Computed values

ordered Si0.5Ge0.5 (R3m, #160), Mn replacing Si (next to 1 Ge and 3 Si), under +2.4% of biaxial strain in the (0001) plane ({111} on the underlying cubic axes), 6.25% Mn
functional: GGA-PBEsol
net spin moment of the cell: 3.009 μB
largest spin moment on one atom: 2.954 μB